WC predicts that ordered CdSe0.25S0.75 in P-43m (remark: doubtful: it includes the strain energy of another functional's geometry) has an energy of mixing from CdS and CdSe in the F-43m structure of 4.416 meV/atom.